Calculated properties

Formula  Space group  System  Theory  Remark  Result
BN  F-43m  Si on B's site, charge 0, spin 1/2, about C3v symmetry, nucleus: N with 4 B at 1.55 to 1.57 Å, 3.94 Å from the atom with the most spin, mean of 3 alike  r2SCAN on HSE06 geometries  this charge is never the stable one; the cell is far too small for this state; in a test radical the isotropic part was over 25% off the all-electron value  ¹⁴N Fermi contact hyperfine constant 16.0 MHz; nitrogen-14 anisotropic hyperfine parameter (A∥ − a)/2 0.01 MHz
C_Si with additional H in the near-interface region of SiO2/4H-SiC(11-20)  -  d = 2.3 Å into 4H-SiC from interface 1  HISS  one site in one model; the same calculation in HSE06 missed its lab check  E(0/-1) − EV in terms of the 4H-SiC valence band edge 3.16 eV
4H-SiC  P63mc  Mo on Si's site, 4H polytype, charge +1, spin 1/2, on the quasi-cubic site of Si, about Cs symmetry  PBEsol on HSE06 geometries  a mean over unlike nuclei or directions  total spin population on the C atoms 0.14 electrons; total spin population on the Mo atoms 0.69 electrons; total spin population on the Si atoms 0.17 electrons
amorphous ternary oxide containing indium and zinc in a mole ratio of 1 to 3  -  O atom (of those within 4 Å) whose 1s level changes most at interstitial H (charge -1)  LAK on r2SCAN geometries  such values missed their lab check; a learned potential made the glass; some sites may ionize in a larger cell; some sites aren't minima in HSE06; some sites include a lasting rearrangement of the glass; most sites probably have a lower form  average absolute quadrupolar coupling constant C_Q of O-17, 5 sites bonded to 4 Zn 2.73 MHz
layered hexagonal (held flat) GaN with Ca on 16.7% of the cation sites and Hf on 16.7% of the cation sites  -  clamped to the wurtzite phase's (0001) plane at +2% biaxial strain, one quasi-random Ga32Ca8Hf8N48 cell  r2SCAN+rVV10  not checked against measurements  lattice parameter a 3.415 Å; lattice parameter c 4.819 Å
amorphous In-Ga-Zn oxide (In:Ga:Zn = 1:4:1)  -  O atom (bonded to 1 In, 1 Ga and 1 Zn at 1.82 to 2.18 Å), defect-free, quenched sample 5  r2SCAN with semicore states  such values missed their lab check; a learned potential made the glass  C_Q(¹⁷O) 4.15 MHz
As-site-doped InAs (F-43m) with 5.6×10²⁰ Sn atoms per cm³ (3.12% of that sublattice)  -  periodically arranged neutral impurities, cell dimensions from r2SCAN+rVV10 for the undoped crystal, no spin-orbit interaction  DFT-r2SCAN  not checked against measurements  number of free holes per dopant atom 1
ZrBr4/Si3H8 thermal ALD of ZrSi2 on the Si-terminated ZrSi2(021) surface (axes c < a < b)  -  doses: 10 Pa for 2 s then 100 Pa for 10 s, with 5 s purges  a mean-field microkinetic model on rev-vdW-DF2 (worse than guessing on published processes)  this model missed its lab check; some by-products' volatility is assumed; self-limited growth  net growth per cycle (GPC) of Si at 400 °C 1.2 atoms/nm²; net growth per cycle (GPC) of Zr at 400 °C 0.59 atoms/nm²
Ga7AlAs8  F-43m  Ru on Ga's site, an ordered alloy, on the 4a site with 4 As neighbours at a mean 2.46 Å  DD-RSH-CAM  spin-orbit coupling matters here, and is left out; less sure for a partly filled d or f shell; a charge may not be stable  (−1/0) acceptor level above the valence band 1.42 eV; (−1/0) acceptor level below the conduction band 0.28 eV; (−2/−1) double acceptor level above the valence band 1.55 eV; (−2/−1) double acceptor level below the conduction band 0.16 eV
ferroelectric LiTaO3  R3c  Er_Li center  r2SCAN with HSE06 band edges  a further charge may be stable  most positive thermodynamically stable charge state 2 e; lowest charge state that is stable 1 e
MgZn3Se4  P-43m  As on Se's site, an ordered alloy  DD-RSH-CAM  -  minimum As–Se interatomic distance in charge state +5 2.41 Å; off-center distance of the As dopant, charge state +5 2.02 Å; minimum As–Se interatomic distance in charge state +3 2.41 Å; off-center distance of the As dopant, charge state +3 1.49 Å; minimum As–Se interatomic distance in charge state +2 2.40 Å; off-center distance of the As dopant, charge state +2 1.04 Å
amorphous In-Zn oxide (In:Zn = 1:2)  -  H atom (of a hydroxyl; nearest O at 0.967 and 2.26 Å; its O has In at 2.18 Å (which has 6 O), In at 2.19 Å (6 O)) at an O vacancy holding two H (charge +2; as one H on metal and a hydroxyl; the missing O was bonded to 2 In and 2 Zn; nearest metals Zn at 1.9 Å, In at 2.4 Å, Zn at 2.7 Å, In at 2.7 Å and Zn at 3.1 Å)  HSE06 on r2SCAN geometries  such values missed their lab check, which had only other elements; a learned potential made the glass  ²H quadrupole coupling constant C_Q 0.298 MHz; quadrupolar asymmetry parameter ηQ 0.06
diamond (C)  -  Be_C–O_C center, total magnetization (μB): 1 for q = -1, 0 for q = -2  HISS  such barriers missed their lab check, and real ones can be far lower  Marcus-theory energy barrier to electron capture, initial charge -1 0.38 eV
reaction Co(iPr-amd)2* → Co(CH3CH(CH3)NC(CH2)NCH(CH3)CH3)(iPr-amd)* + H* on Si-terminated CoSi2(111) precovered with 6.1 Co per nm²  -  1.49 nm² cell, iPr-amd: N,N'-diisopropylacetamidinate  RPBE//rev-vdW-DF2  the program warned about an electronic state; the clean surface was searched harder than the layer; may be bound too weakly, as this method favours another spin; it binds differently on the clean surface  coverage-induced shift of the transition-state energy from its clean-surface value, both relative to the gas phase -0.60 eV
hexagonal Zr  P6_3/mmc  pure shear stress on the (0001) plane in the [2-1-10] direction  DFT-r2SCAN  -  shear force per unit deformed area at 17.5% shear strain 3.69 GPa; shear force per unit deformed area at 19.2% shear strain 3.59 GPa; shear force per unit deformed area at 21% shear strain 3.37 GPa
Co substituting for Al at the Σ5 (310)[001] symmetric tilt grain boundary in θ-CuAl2  -  solute coverage of 1.1 nm⁻²  DFT-r2SCAN  may include another fault beside the boundary  nearest-neighbour Co–Al spacing (minimum) 2.30 Å; nearest-neighbour Co–Cu spacing (minimum) 2.55 Å; Bader partial charge on the Co solute -2.66 e; expansion normal to the boundary relative to the clean boundary -0.10 Å